First-principles data

Mg3CdZn2Te6 (#6); SevenNet-0 (machine-learned potential) (remark: without LO-TO splitting); ω_max(Γ): 262 cm^-1
Ag4SrP2 (#166); MACE-MPA-0 (machine-learned potential) (remark: without LO-TO splitting); ω_max(Γ): 209 cm^-1
WMo (#65), ε_biax = +2.4% in the (100) plane, all other strains zero; PBEsol (remark: without LO-TO splitting); ω_max(Γ): 218 cm^-1
L10 TiGa (P4/mmm), +2.4% biaxial strain in the (001) plane; PBEsol (remark: without LO-TO splitting); ω_max(Γ): 266 cm^-1
Cs2AgInI6 (#123); PET-OMAD-S (machine-learned potential) (remark: without LO-TO splitting); ω_max(Γ): 157 cm^-1
cubic CsO4Cl; PBE (remark: without LO-TO splitting); ω_max(Γ): 1013 cm^-1
ScTlTe2 (#140); r²SCAN (remark: without LO-TO splitting); ω_max(Γ): 278 cm^-1
Y2Ti2O5S2 (#139), pressure: 4 GPa; PBEsol (remark: without LO-TO splitting); ω_max(Γ): 901 cm^-1